Calculated properties

r2SCAN meta-GGA gives Zn3Hg4Se2S5 (space group C2, no. 5) a density of 6.55 g/cm³, an energy above competing phases of 42 meV/atom and a cohesive energy of 2.39 eV/atom. r2SCAN meta-GGA predicts that Mo6MgO12 (space group R-3, no. 148) has a density of 5.82 g/cm³, an energy above competing phases of 121 meV/atom and a cohesive energy of 5.71 eV/atom. r2SCAN meta-GGA gives Cr2B3 (space group Cmcm, no. 63) a density of 5.69 g/cm³, a cohesive energy of 5.48 eV/atom and a states at Fermi level of 0.438 per eV per atom. As measured, it has a density of 5.6 g/cm³ (orthorhombic). DFT (PBEsol) gives Cu3Si (space group I4/mmm, no. 139) a density of 7.90 g/cm³, an energy above competing phases of 21 meV/atom and a states at Fermi level of 0.24 per eV per atom. r2SCAN meta-GGA predicts that Al5GaZn3 (space group P3m1, no. 156) has a density of 4.74 g/cm³, an energy above competing phases of 34 meV/atom, a cohesive energy of 2.77 eV/atom and a states at Fermi level of 0.33 per eV per atom. r2SCAN meta-GGA predicts that olivine Fe2GeS4 has a density of 3.96 g/cm³, an energy above competing phases of 42 meV/atom and a cohesive energy of 4.03 eV/atom. r2SCAN meta-GGA gives AlTi4C3 (space group P63/mmc, no. 194) a density of 4.38 g/cm³, an energy above competing phases of -2 meV/atom, a cohesive energy of 6.56 eV/atom and a states at Fermi level of 0.23 per eV per atom. r2SCAN meta-GGA gives Mg3La (space group Fm-3m, no. 225) a density of 3.33 g/cm³, an energy above competing phases of -24 meV/atom, a cohesive energy of 2.42 eV/atom and a states at Fermi level of 0.47 per eV per atom. r2SCAN meta-GGA predicts that PaCoC2 (space group P4/nmm) has a density of 11.42 g/cm³, an energy above competing phases of -4 meV/atom, a cohesive energy of 6.88 eV/atom and a states at Fermi level of 0.53 per eV per atom. r²SCAN+rVV10 gives PtSiS (space group Pbca, no. 61) a density of 8.60 g/cm³, an energy above competing phases of 31 meV/atom and a cohesive energy of 5.48 eV/atom. r2SCAN meta-GGA gives Y5Ge6 (space group Cmmm) a density of 5.95 g/cm³, an energy above competing phases of 45 meV/atom, a cohesive energy of 4.85 eV/atom and a states at Fermi level of 0.38 per eV per atom. r2SCAN meta-GGA predicts that Ni6V2Ti (space group Immm, no. 71) has a density of 8.07 g/cm³, an energy above competing phases of 65 meV/atom, a cohesive energy of 4.92 eV/atom and a states at Fermi level of 0.69 per eV per atom.